* Ag2AsS3 [Imm2]: GGA-PBEsol mean atomic volume 22 Å^3/atom
* AlAs2Ga3SeSn [Cm]: evGW0@r2SCAN calculated E_gap 1.3 eV
* CoCsS2 [Immm], -2.4% uniaxial strain along [001]: HSE06 hybrid DFT mean atomic volume 30 Å^3/atom
* AuBaO4 [P-1]: GGA-PBEsol (remark: doubtful: it relaxed to a cell whose proportions differ from the given one's by over 8%) transverse sound velocity v_t of the polycrystalline aggregate 1.575 km/s, Debye temperature Θ_D from the average sound velocity 209.9 K